Computed values

- CsRbLa2Si8 (space group C2): DFT-PBEsol mean Cs–neighbor distance (20 nearest neighbors) 3.692 angstrom, mean Rb–neighbor distance (20 nearest neighbors) 3.687 angstrom